First-principles data

* Ca2Au7Sn (space group P-4m2): DFT-r2SCAN permittivity at 633 nm (ε1) -9.5, permittivity at 633 nm (ε2) 12
* HoCd3 (space group Cmcm): DFT-r2SCAN states at the Fermi level 0.43 per eV per atom
* Ag6MnGeS8 (space group F-43m): DFT-r2SCAN electrons per atom (filled shells, Ag 4d) 9.7, band centre from the Fermi level (filled shells, Ag 4d) -3.63 eV, electrons per atom (filled shells, Mn 3d) 5.4, band centre from the Fermi level (filled shells, Mn 3d) -3.08 eV, electrons per atom (filled shells, Ge 4s) 1.2, band centre from the Fermi level (filled shells, Ge 4s) -10.55 eV
* ordered In1.5Ga3.5Sn (space group P2/m): DFT-r2SCAN permittivity at 633 nm (ε1) -35, permittivity at 633 nm (ε2) 24
* MgInAl2 (space group P4mm): DFT-r2SCAN reflectance (450 nm) 91 %, reflectance (550 nm) 90 %, reflectance (633 nm) 90 %, reflectance (650 nm) 89 %
* RhInSn2 (space group Cmcm): DFT-r2SCAN interband ε2 (0.5 eV) 38, interband ε2 (0.75 eV) 37, interband ε2 (1 eV) 39, interband ε2 (1.25 eV) 43, interband ε2 (1.5 eV) 35, interband ε2 (2 eV) 28
* BaTaF7 (space group P2_1/m): DFT-r2SCAN electrons per atom (filled shells, Ba 5p) 6.0, band centre from the valence band top (filled shells, Ba 5p) -8.31 eV, electrons per atom (filled shells, Ta 5d) 2.0, band centre from the valence band top (filled shells, Ta 5d) -3.44 eV, electrons per atom (filled shells, F 2p) 5.6, band centre from the valence band top (filled shells, F 2p) -1.71 eV
* Nb14RhGa (space group Cmmm): DFT-r2SCAN field gradient Vzz (Rh) 4.33 ×10²¹ V/m², field gradient's asymmetry (Rh) 0.52, field gradient Vzz (Ga) 4.68 ×10²¹ V/m², field gradient's asymmetry (Ga) 0.25, quadrupole coupling size (Ga) 19.4 MHz, highest NQR line (Ga) 9.79 MHz
* C10H10N6O (space group C2/c): r2SCAN+rVV10 shifted to the HSE06 gap refractive index at long wavelengths 1.79, electronic permittivity 3.22, refractive index at 589 nm 1.84, birefringence at long wavelengths 0.458, birefringence at 589 nm 0.520, Abbe number 22
* YGeSi (space group Cmcm): DFT-r2SCAN electrons per atom (filled shells, Si 3p) 2.9, band centre from the Fermi level (filled shells, Si 3p) -2.90 eV
* LaPtSi2 (space group Cmcm): DFT-r2SCAN elastic constant (C44) 73.0 GPa, elastic constant (C55) 58.2 GPa, elastic constant (C66) 72.8 GPa
* Na7PaS6 (space group R3): DFT-HSE06 theoretical least direct gap 3.37 eV, theoretical band gap with spin-orbit coupling 3.17 eV, theoretical least direct gap with spin-orbit coupling 3.19 eV
* SrZrTeO6 (space group P-31c): DFT-r2SCAN field gradient Vzz (Sr) -1.69 ×10²¹ V/m², field gradient's asymmetry (Sr) 0.00, quadrupole coupling size (Sr) 12.5 MHz, highest NQR line (Sr) 2.08 MHz, field gradient Vzz (Zr) 8.49 ×10²¹ V/m², field gradient's asymmetry (Zr) 0.00
* CaLaMgAl2Si3O12(OH) (space group P21/m): r2SCAN + spin-orbit coupling valence spin splitting 0.00 meV, valence spin splitting coefficient α 0.00 eV Å, conduction spin splitting 0.00 meV, conduction spin splitting coefficient α 0.00 eV Å
* C14 MgIr2: DFT-r2SCAN interband ε2 (3 eV) 15, interband ε2 (5 eV) 7.3
* C15H12ClNO2 (space group C2): r2SCAN+rVV10 electron mass (along b) 1.6 m_e, electron mass (at 6° from the normal to the bc plane) 16 m_e, electron mass (at 6° from c) 26 m_e